According to r2SCAN+rVV10, a single Co adatom on Ta(110) with 0.25 ML Si substituted into the top layer (remark: the adatom is metastable, as it's lower once it enters or rearranges the surface; probably depends on the cell's size; the added element's arrangement is assumed) has a shortest interatomic distance to Si at the equilibrium adsorption site (lowest in energy) of 2.26 angstrom, a had at the global-minimum site (zero at the clean surface's outermost atom) of 1.19 angstrom, a Bader partial charge at the energetically preferred site of -0.71 e and a Hirshfeld spin moment (absolute value) of the adsorbed atom at its global-minimum adsorption site of 1.51 μ_B.
According to HSE06 at r2SCAN's lattice, the Mg(C)-O(C) complex in C (Fd-3m) (0 charge state, slightly distorted from Cs to C1 symmetry) (remark: the ground state's spin is unsure) has a mean O–C distance (defect O to 2 C neighbours) of 1.417 angstrom.